Computed values

Compound  Space group  Case  measured  Method  Remark  Result
Al₂In₃ScN₆  Cm, No. 8  -  -  PBEsol0  -  calculated band gap 3.0 eV
Mg2SSe  P-4m2  neutral Mg vacancy, 32-atom cell  -  BLYP  -  net spin moment of the cell 2 μB; largest spin moment on one atom 0.283 μB
(112̄0)-oriented MoWTa surface  P3m1, No. 156  film thickness 6.8 Å  -  PBE  -  surface energy 3.0 J/m2
ordered Cs₀.₅Rb₀.₅I  -  (112̄0)-oriented film, ~11 Å thick ({110} of the parent cubic lattice), outermost Rb replaced by Tl  -  HSE06  -  calculated band gap 4.3 eV
ordered Zr₀.₈Ti₀.₂C  C2/m, No. 12  -  -  PBEsol  -  lattice constant a 10.79 Å; lattice constant b 3.261 Å; lattice constant c 7.971 Å
(110)-oriented L10 NiCo surface  -  film thickness 3.4 Å  -  MACE-MPA-0 (machine-learned potential)  -  surface energy 2.3 J/m2
HfSnS4  -  sheet  -  HSE06  -  ionization energy 7.2 eV
In2Ga3N5  R3m  Sn substituting for In (site 1 of 2), 25% Sn  -  PBE  doubtful  net spin moment of the cell 0.102 μB; largest spin moment on one atom 0.102 μB
(010)-oriented double perovskite TiLa₂MgO₆ surface  -  film thickness 11.1 Å  -  revPBE  -  ionization energy 5.5 eV
ordered Ba₀.₅Sr₀.₅Si₂  C222₁, No. 20  -  -  r2SCAN+SOC  doubtful: it includes the strain energy of another functional's geometry  formation energy -0.4 eV/atom
NbTi₅  P6/mmm, No. 191  Zr substituting for Ti (Zr_Ti) (14-fold site), substitution level 1/30  -  PET-OMat-S (machine-learned potential)  -  substitution energy 0.2 eV
(112̄0)-oriented Ga₂BAs₃ surface  P3m1, No. 156  film thickness 3.9 Å  -  r²SCAN  -  electron affinity 3.7 eV
(100)-oriented ordered MoAs₀.₅P₀.₅ surface  Pmn2₁, No. 31  film thickness 8.2 Å  -  PBEsol  -  mean distance to the nearest neighbour 2.409 Å; distance between the film's outermost nuclei 6.746 Å; shortest distance between two atoms 2.314 Å
(110)-oriented ZnBa₃P₂S surface  P4/mmm, No. 123  film thickness 9.9 Å  -  PBE  -  calculated band gap 0.5 eV
Co₃Ti₃Si₂Ge  P6̄, No. 174  -  -  PET-OMat-S (machine-learned potential)  -  shear modulus (Hill average) 87.92 GPa; Young's modulus (Hill average) 225.6 GPa; highest zone-centre vibration of the computed cell 408.2 cm⁻¹; Poisson's ratio (Hill average) 0.283; longitudinal speed of sound in a polycrystal 6.806 km/s; transverse speed of sound in a polycrystal 3.744 km/s
1T-SnSSe  -  free-standing 2D crystal, 1-layer  -  HSE06@PBE  -  calculated smallest direct gap 2.092 eV
(010)-oriented Al₂O₃ surface  Pbcn, No. 60  film thickness 7.2 Å  Al2O3 (phase not stated): electron affinity 1.92 eV  PBE+D3(BJ)  -  electron affinity 3.9 eV
SnTaSe₄  P3̄m1, No. 164  -  -  r2SCAN+D3(BJ)  -  lattice constant a 3.665 Å; lattice constant c 12.45 Å
(001)-oriented CuAl surface  C2/m, No. 12  film thickness 13.0 Å  -  rVV10  -  work function 4.6 eV
(001)-oriented LuNaO₂ surface  I4₁/amd, No. 141  film thickness 10.1 Å  -  r²SCAN  doubtful: it includes the strain energy of another functional's geometry  surface energy 1.0 J/m2
(001)-oriented rock-salt MgO surface  -  film thickness 10.5 Å  surface energy 1.15 J/m² (rock-salt, (001) face)  PBEsol  -  surface energy 1.0 J/m2
6R-PbI₂  -  free-standing 2D crystal, number of layers: 2  -  PBE+D3(BJ)  -  electron affinity 3.8 eV
WNbSSe₃  P3m1, No. 156  Ta substituting for W (Ta_W), substitution level 1/4  -  PBE+D3(BJ)  doubtful  density of states within about 0.4 eV of the Fermi level 0.526 states/eV per atom
K2PtSi2  P-3m1  -  -  PBE  -  calculated band gap 0.0 eV